| Formula | Space group | Case | Theory | Remark | Result |
|---|---|---|---|---|---|
| Ni8Al2P | Immm | - | r²SCAN | - | volume 11.2 Å³ per atom |
| HfSi4C3Ge2 | Imm2 | - | LDA | - | formation energy 0.10 eV per atom |
| Y2Zn17 | R-3m | - | PBEsol | - | density of states within about 0.4 eV of the Fermi level 0.239 states/eV per atom |
| CdWSe4 | P2/c | same cell size and shape as MgWSe4 | PBEsol | - | mean distance to the nearest neighbour 2.446 Å; mean distance from the Cd site to its 6 nearest neighbours 2.734 Å |
| NiZrGeAs | P4/nmm | - | TM | doubtful: it includes the strain energy of another functional's geometry | formation energy -0.82 eV per atom |
| Fe2Ni7 | P-62m | -2.4% biaxial strain in the (10-10) plane | PBEsol | - | volume 10.3 Å³ per atom |
| Ca3Cu7MgZn | R3m | - | r²SCAN | - | calculated band gap 0.00 eV |
| Pb3Hg2S4Te | R3m | - | PET-MAD-S 1.6 (machine-learned potential) | - | formation energy -0.41 eV per atom |
| C10H10O4S2 | P-1 | at 4 GPa | MGGAC | - | hole mass (harmonic mean over directions) 1.252 m_e |
| Pb2KCuS2F2 | P-4m2 | same cell size and shape as Pb2AgCuS2F2 | HSE06 | - | electron effective mass 0.37 electron masses |
| Mn2CrTe6 | C2/m | on the lattice of V2CrTe6 | rev-vdW-DF2 | - | density of states within about 0.2 eV of the Fermi level 0.568 states/eV per atom; spin polarisation near the Fermi level -4.97 %; largest spin moment on one atom 2.721 μB |
| WCo2Zn | P4/mmm | -0.8% biaxial strain in the (001) plane | LDA | - | volume 11.7 Å³ per atom |
| TaRuFeTl | F-43m | - | optB88-vdW | without LO-TO splitting | highest zone-center phonon 216 cm⁻¹ |
| ZrTa2Ti3Ge2Si | Amm2 | - | PBEsol | doubtful: two programs disagree under PBEsol | extinction coefficient at 589 nm 3.369 |
| Ti2NbN3 | Immm | ε_biax = -3% in the (010) plane, all other strains zero | PBEsol | - | density of states within about 0.2 eV of the Fermi level 0.397 states/eV per atom; energy relative to the unstrained cell 49.94 meV/atom; mean in-plane stress, positive in tension -29.50 GPa |
| Cs3H2F | Cmcm | - | PBE0 | - | calculated smallest direct gap 4.404 eV; median energy of the optical transitions 12.62 eV |